First-principles data

PBEsol predicts that BaAu2VSe4 (I222) (no spin) has a lattice constant a of 6.373 Å, a lattice constant b of 7.911 Å, a lattice constant c of 8.206 Å, a density of 7.210 g/cm³ and a mean distance to the nearest neighbour of 2.486 Å. EAM (force field) predicts that Co4Ni3 (I4/mmm, #139) has an elastic constant C44 of 110.6 GPa, a Poisson's ratio (Hill average) of 0.323, a longitudinal speed of sound in a polycrystal of 5.577 km/s, a transverse speed of sound in a polycrystal of 2.852 km/s and an elastic Debye temperature of 427.1 K.